We ran r2SCAN on K2NiF4-type SnBa₂O₄ and found that its centre of the most intense infrared absorption band is 263 cm^-1, its absolute infrared intensity of the most intense band is 1505 km/mol, its sum of infrared (IR) band intensities is 5068 km/mol and its highest longitudinal-optic (LO) polar mode frequency is 664 cm^-1.
When CoCrO3 [R-3] is calculated with r2SCAN+U and HSE06, the centre of the most intense infrared absorption band is 583 cm^-1, the absolute infrared intensity of the most intense band is 1127 km/mol, the sum of infrared (IR) band intensities is 3066 km/mol and the highest longitudinal-optic (LO) polar mode frequency is 735 cm^-1.
When ilmenite TiCdO₃ is calculated with r2SCAN, the centre of the most intense infrared absorption band is 396 cm^-1, the absolute infrared intensity of the most intense band is 1584 km/mol, the sum of infrared (IR) band intensities is 6012 km/mol and the highest longitudinal-optic (LO) polar mode frequency is 743 cm^-1.
We ran r2SCAN+rVV10 and r2SCAN on Hg₃Rb₂Se₄ [Ibam, No. 72] and found that its centre of the most intense infrared absorption band is 235 cm^-1, its absolute infrared intensity of the most intense band is 150 km/mol, its sum of infrared (IR) band intensities is 959 km/mol and its highest longitudinal-optic (LO) polar mode frequency is 246 cm^-1.
We ran r2SCAN+rVV10 and r2SCAN on Al₂ZnTeSe₃ [P1, No. 1] and found that its centre of the most intense infrared absorption band is 308 cm^-1, its absolute infrared intensity of the most intense band is 508 km/mol, its sum of infrared (IR) band intensities is 2043 km/mol and its highest longitudinal-optic (LO) polar mode frequency is 388 cm^-1.
In experiments on MgS (Fm-3m), the zone-centre LO phonon is 430 cm⁻¹ (NaCl type). When rock-salt MgS is calculated with r2SCAN, the centre of the most intense infrared absorption band is 236 cm^-1, the absolute infrared intensity of the most intense band is 1125 km/mol, the sum of infrared (IR) band intensities is 1125 km/mol and the highest longitudinal-optic (LO) polar mode frequency is 407 cm^-1.
When TlBr (Pm-3m) is measured, the zone-centre LO phonon is 101 cm⁻¹ (infrared reflectivity oscillator fit). We ran r2SCAN+rVV10 and r2SCAN on TlBr [Cmcm] and found that its centre of the most intense infrared absorption band is 59 cm^-1, its absolute infrared intensity of the most intense band is 81.0 km/mol, its sum of infrared (IR) band intensities is 212 km/mol and its highest longitudinal-optic (LO) polar mode frequency is 121 cm^-1.
When SmBi2O4I [P4/mmm] is calculated with r2SCAN, the centre of the most intense infrared absorption band is 257 cm^-1, the absolute infrared intensity of the most intense band is 5198 km/mol, the sum of infrared (IR) band intensities is 7830 km/mol and the highest longitudinal-optic (LO) polar mode frequency is 513 cm^-1.
We ran r2SCAN+rVV10 and r2SCAN on BiAl₂Sb [I-42d, No. 122] and found that its centre of the most intense infrared absorption band is 306 cm^-1, its absolute infrared intensity of the most intense band is 503 km/mol, its sum of infrared (IR) band intensities is 859 km/mol and its highest longitudinal-optic (LO) polar mode frequency is 322 cm^-1.
When Ag3Co(CN)6 [P-31m] is calculated with r2SCAN, the centre of the most intense infrared absorption band is 2227 cm^-1, the absolute infrared intensity of the most intense band is 858 km/mol, the sum of infrared (IR) band intensities is 2213 km/mol and the highest longitudinal-optic (LO) polar mode frequency is 2237 cm^-1.
We ran r2SCAN+U and HSE06 on MgTiO₄B [P2₁/c, No. 14] and found that its centre of the most intense infrared absorption band is 1145 cm^-1, its absolute infrared intensity of the most intense band is 1303 km/mol, its sum of infrared (IR) band intensities is 6084 km/mol and its highest longitudinal-optic (LO) polar mode frequency is 1468 cm^-1.
When ScMgAgF₆ [P-31c, No. 163] is calculated with r2SCAN, the centre of the most intense infrared absorption band is 414 cm^-1, the absolute infrared intensity of the most intense band is 1471 km/mol, the sum of infrared (IR) band intensities is 2691 km/mol and the highest longitudinal-optic (LO) polar mode frequency is 582 cm^-1.
We ran r2SCAN+rVV10 and r2SCAN on BaIn2Te2Se2 [Cccm] and found that its centre of the most intense infrared absorption band is 163 cm^-1, its absolute infrared intensity of the most intense band is 350 km/mol, its sum of infrared (IR) band intensities is 1140 km/mol and its highest longitudinal-optic (LO) polar mode frequency is 220 cm^-1.
When Be₂ZnSe₃ [Cc, No. 9] is calculated with r2SCAN, the centre of the most intense infrared absorption band is 461 cm^-1, the absolute infrared intensity of the most intense band is 546 km/mol, the sum of infrared (IR) band intensities is 2398 km/mol and the highest longitudinal-optic (LO) polar mode frequency is 541 cm^-1.
We ran r2SCAN on orthorhombic perovskite CeBaO₃ [Pnma, No. 62] and found that its centre of the most intense infrared absorption band is 363 cm^-1, its absolute infrared intensity of the most intense band is 1111 km/mol, its sum of infrared (IR) band intensities is 6118 km/mol and its highest longitudinal-optic (LO) polar mode frequency is 589 cm^-1.
When SnBa₂Te₃ [C2/c, No. 15] is calculated with r2SCAN+rVV10 and r2SCAN, the centre of the most intense infrared absorption band is 115 cm^-1, the absolute infrared intensity of the most intense band is 236 km/mol, the sum of infrared (IR) band intensities is 1192 km/mol and the highest longitudinal-optic (LO) polar mode frequency is 146 cm^-1.
When Sr2RuH6 [Fm-3m] is calculated with r2SCAN, the centre of the most intense infrared absorption band is 1498 cm^-1, the absolute infrared intensity of the most intense band is 4900 km/mol, the sum of infrared (IR) band intensities is 5778 km/mol and the highest longitudinal-optic (LO) polar mode frequency is 1561 cm^-1.
We ran r2SCAN on LaCuOSe [P4/nmm] and found that its centre of the most intense infrared absorption band is 301 cm^-1, its absolute infrared intensity of the most intense band is 1409 km/mol, its sum of infrared (IR) band intensities is 2682 km/mol and its highest longitudinal-optic (LO) polar mode frequency is 541 cm^-1.
When PdZnF₆ [R-3, No. 148] is calculated with r2SCAN, the centre of the most intense infrared absorption band is 575 cm^-1, the absolute infrared intensity of the most intense band is 999 km/mol, the sum of infrared (IR) band intensities is 2052 km/mol and the highest longitudinal-optic (LO) polar mode frequency is 646 cm^-1.
We ran r2SCAN on K2Zn2Be2Si3O11 [Imma] and found that its centre of the most intense infrared absorption band is 898 cm^-1, its absolute infrared intensity of the most intense band is 1300 km/mol, its sum of infrared (IR) band intensities is 13219 km/mol and its highest longitudinal-optic (LO) polar mode frequency is 1145 cm^-1.
We ran r2SCAN+U and HSE06 on CrRb₃F₇ [P4/mbm, No. 127] and found that its centre of the most intense infrared absorption band is 589 cm^-1, its absolute infrared intensity of the most intense band is 1118 km/mol, its sum of infrared (IR) band intensities is 2575 km/mol and its highest longitudinal-optic (LO) polar mode frequency is 685 cm^-1.
We ran r2SCAN on SrBa₃Sb₂O₉ [P-1, No. 2] and found that its centre of the most intense infrared absorption band is 501 cm^-1, its absolute infrared intensity of the most intense band is 819 km/mol, its sum of infrared (IR) band intensities is 9225 km/mol and its highest longitudinal-optic (LO) polar mode frequency is 742 cm^-1.
When CaBiO3 [R3] is calculated with r2SCAN, the centre of the most intense infrared absorption band is 241 cm^-1, the absolute infrared intensity of the most intense band is 849 km/mol, the sum of infrared (IR) band intensities is 4030 km/mol and the highest longitudinal-optic (LO) polar mode frequency is 594 cm^-1.
When fresnoite (TiBa₂Si₂O₈) is calculated with r2SCAN, the centre of the most intense infrared absorption band is 907 cm^-1, the absolute infrared intensity of the most intense band is 2516 km/mol, the sum of infrared (IR) band intensities is 10058 km/mol and the highest longitudinal-optic (LO) polar mode frequency is 1093 cm^-1.
When Ga₂CoSe₄ [I-4, No. 82] is calculated with r2SCAN and PBEsol+U, the centre of the most intense infrared absorption band is 245 cm^-1, the absolute infrared intensity of the most intense band is 396 km/mol, the sum of infrared (IR) band intensities is 1156 km/mol and the highest longitudinal-optic (LO) polar mode frequency is 268 cm^-1.
We ran r2SCAN on ScHfTaO6 [P42nm] and found that its centre of the most intense infrared absorption band is 277 cm^-1, its absolute infrared intensity of the most intense band is 3819 km/mol, its sum of infrared (IR) band intensities is 13086 km/mol and its highest longitudinal-optic (LO) polar mode frequency is 812 cm^-1.
When HfLa₂CaO₆ [R3, No. 146] is calculated with r2SCAN, the centre of the most intense infrared absorption band is 309 cm^-1, the absolute infrared intensity of the most intense band is 4401 km/mol, the sum of infrared (IR) band intensities is 9415 km/mol and the highest longitudinal-optic (LO) polar mode frequency is 669 cm^-1.
We ran r2SCAN+rVV10 and r2SCAN on HgAg₂SiTeS₃ [Cm, No. 8] and found that its centre of the most intense infrared absorption band is 476 cm^-1, its absolute infrared intensity of the most intense band is 807 km/mol, its sum of infrared (IR) band intensities is 2642 km/mol and its highest longitudinal-optic (LO) polar mode frequency is 532 cm^-1.
We ran r2SCAN+rVV10 and r2SCAN on InBa₃Se₄Br [I4/mcm, No. 140] and found that its centre of the most intense infrared absorption band is 87 cm^-1, its absolute infrared intensity of the most intense band is 388 km/mol, its sum of infrared (IR) band intensities is 1601 km/mol and its highest longitudinal-optic (LO) polar mode frequency is 257 cm^-1.
We ran r2SCAN on SnMgAg₂S₄ [P-42m, No. 111] and found that its centre of the most intense infrared absorption band is 328 cm^-1, its absolute infrared intensity of the most intense band is 1159 km/mol, its sum of infrared (IR) band intensities is 2118 km/mol and its highest longitudinal-optic (LO) polar mode frequency is 370 cm^-1.
We ran r2SCAN+rVV10 and r2SCAN on GaIn₄AgSe₈ [P-42m, No. 111] and found that its centre of the most intense infrared absorption band is 219 cm^-1, its absolute infrared intensity of the most intense band is 705 km/mol, its sum of infrared (IR) band intensities is 2345 km/mol and its highest longitudinal-optic (LO) polar mode frequency is 254 cm^-1.
We ran r2SCAN+rVV10 and r2SCAN on GaSiTe3 [P-31m] and found that its centre of the most intense infrared absorption band is 362 cm^-1, its absolute infrared intensity of the most intense band is 403 km/mol, its sum of infrared (IR) band intensities is 1232 km/mol and its highest longitudinal-optic (LO) polar mode frequency is 368 cm^-1.